First-principles data

| Formula | Symmetry | Functional | Remark | top zone-centre optical mode [cm-1] |
|---|---|---|---|---|
| Mn2ZrTiO6 | R3, #146 | PET-OMat-S (machine-learned potential) | without LO-TO splitting | 632 |